Computed values

HSE06 + spin-orbit coupling predicts that MgSnAsP in I212121 has a undoped Seebeck coefficient (a, 900 K) of -566 μV/K, a undoped Seebeck coefficient (b, 900 K) of -582 μV/K and a undoped Seebeck coefficient (c, 900 K) of -552 μV/K.

r2SCAN + spin-orbit coupling gives Cu2SiTe2Se in Cmc21 (remark: The undoped crystal's own electrons and holes change the coefficient by 10 μV/K or more up to 10¹⁹ per cm³ at 600 K and up to 10²⁰ at 900 K, and the second set's often at heavier doping and lower temperature too. Those values, of which some even have their sign reversed, hang on the gap, and on giving electrons and holes the same relaxation time. r2SCAN usually makes a gap too narrow. HSE06 gives these bands a gap of 0.94 eV) a undoped Seebeck coefficient (c, 300 K) of -286 μV/K, a undoped Seebeck coefficient (c, 600 K) of -134 μV/K and a undoped Seebeck coefficient (c, 900 K) of -76 μV/K.

HSE06 + spin-orbit coupling gives SnGaBaH in P3m1 a undoped Seebeck coefficient (600 K) of -18 μV/K and a undoped Seebeck coefficient (900 K) of -77 μV/K.

r2SCAN + spin-orbit coupling gives PrAsS in Pnma (remark: The undoped crystal's own electrons and holes change the coefficient by 10 μV/K or more up to 10¹⁸ per cm³ at 300 K, up to 10¹⁹ at 600 K and up to 10²⁰ at 900 K, and the second set's often at heavier doping and lower temperature too. Those values, of which some even have their sign reversed, hang on the gap, and on giving electrons and holes the same relaxation time. r2SCAN usually makes a gap too narrow. In the DFT code and without spin-orbit coupling, HSE06 gives these bands a gap of 0.05 eV) a undoped Seebeck coefficient (a, 300 K) of 58 μV/K, a undoped Seebeck coefficient (a, 600 K) of -61 μV/K, a undoped Seebeck coefficient (a, 900 K) of -79 μV/K, a undoped Seebeck coefficient (b, 300 K) of -84 μV/K, a undoped Seebeck coefficient (b, 600 K) of -87 μV/K and a undoped Seebeck coefficient (b, 900 K) of -90 μV/K.

r2SCAN + spin-orbit coupling predicts that Zn₂Ge₂AsP₃ in C2 has a undoped Seebeck coefficient (best conducting, 900 K) of -85 μV/K, a undoped Seebeck coefficient (second, 900 K) of -48 μV/K and a undoped Seebeck coefficient (third, 900 K) of -69 μV/K.

r2SCAN + spin-orbit coupling predicts that In₅Bi₃S₁₂ in C2/m has a undoped Seebeck coefficient (best conducting, 900 K) of -662 μV/K, a undoped Seebeck coefficient (second, 900 K) of -40 μV/K and a undoped Seebeck coefficient (third, 900 K) of -378 μV/K.

r2SCAN + spin-orbit coupling gives SnKSb in P6₃mc (remark: The undoped crystal's own electrons and holes change the coefficient by 10 μV/K or more up to 10¹⁸ per cm³ at 600 K and up to 10¹⁹ at 900 K, and the second set's often at heavier doping and lower temperature too. Those values, of which some even have their sign reversed, hang on the gap, and on giving electrons and holes the same relaxation time. r2SCAN usually makes a gap too narrow. HSE06 gives these bands a gap of 0.64 eV) a undoped Seebeck coefficient (300 K) of -110 μV/K, a undoped Seebeck coefficient (600 K) of -132 μV/K and a undoped Seebeck coefficient (900 K) of -132 μV/K.

HSE06 + spin-orbit coupling predicts that In₂Te₂S in C2/m has a undoped Seebeck coefficient (900 K) of -510 μV/K.

r2SCAN + spin-orbit coupling gives Cu2HgSiTe3S in Cm (remark: The undoped crystal's own electrons and holes change the coefficient by 10 μV/K or more up to 10¹⁸ per cm³ at 300 K, up to 10¹⁹ at 600 K and up to 10²⁰ at 900 K, and the second set's often at heavier doping and lower temperature too. Those values, of which some even have their sign reversed, hang on the gap, and on giving electrons and holes the same relaxation time. r2SCAN usually makes a gap too narrow. HSE06 gives these bands a gap of 0.70 eV) a undoped Seebeck coefficient (best conducting, 300 K) of 96 μV/K, a undoped Seebeck coefficient (best conducting, 600 K) of 9 μV/K, a undoped Seebeck coefficient (best conducting, 900 K) of -37 μV/K, a undoped Seebeck coefficient (second, 300 K) of -243 μV/K, a undoped Seebeck coefficient (second, 600 K) of -159 μV/K and a undoped Seebeck coefficient (second, 900 K) of -125 μV/K.

r2SCAN + spin-orbit coupling predicts that Cu2HgGeSe3S in Cm (remark: The undoped crystal's own electrons and holes change the coefficient by 10 μV/K or more up to 10¹⁹ per cm³ at 300 K, up to 10²⁰ at 600 K and up to 10²⁰ at 900 K, and the second set's often at heavier doping and lower temperature too. Those values, of which some even have their sign reversed, hang on the gap, and on giving electrons and holes the same relaxation time. r2SCAN usually makes a gap too narrow. HSE06 gives these bands a gap of 0.58 eV) has a undoped Seebeck coefficient (300 K) of -77 μV/K, a undoped Seebeck coefficient (600 K) of -62 μV/K and a undoped Seebeck coefficient (900 K) of -73 μV/K.

r2SCAN + spin-orbit coupling gives InSbTe₃ in P2₁/m (remark: The undoped crystal's own electrons and holes change the coefficient by 10 μV/K or more up to 10²⁰ per cm³ at 300 K, up to 10²¹ at 600 K and up to 10²¹ at 900 K, and the second set's often at heavier doping and lower temperature too. Those values, of which some even have their sign reversed, hang on the overlap, and on giving electrons and holes the same relaxation time. r2SCAN can close a real gap. HSE06 gives these bands no gap) a undoped Seebeck coefficient (best conducting, 300 K) of 2 μV/K, a undoped Seebeck coefficient (best conducting, 600 K) of -31 μV/K, a undoped Seebeck coefficient (best conducting, 900 K) of -41 μV/K, a undoped Seebeck coefficient (second, 300 K) of -8 μV/K, a undoped Seebeck coefficient (second, 600 K) of -43 μV/K and a undoped Seebeck coefficient (second, 900 K) of -74 μV/K.

r2SCAN + spin-orbit coupling predicts that TaZrBa₂S₆ in P2₁/c (remark: The undoped crystal's own electrons and holes change the coefficient by 10 μV/K or more up to 10²¹ per cm³ at 300 K, up to 10²¹ at 600 K and up to 10²¹ at 900 K, and the second set's often at heavier doping and lower temperature too. Those values, of which some even have their sign reversed, hang on the overlap, and on giving electrons and holes the same relaxation time. r2SCAN can close a real gap. HSE06 gives these bands no gap) has a undoped Seebeck coefficient (300 K) of -10 μV/K, a undoped Seebeck coefficient (600 K) of -20 μV/K and a undoped Seebeck coefficient (900 K) of -29 μV/K.